r2SCAN meta-GGA gives diffusion of the N vacancy along the Σ5 (310)[001] symmetric tilt grain boundary in rock-salt TiN (remark: not checked against measurements) a ΔE_seg (reference: same defect in bulk TiN, negative = segregation favored) of -0.36 eV.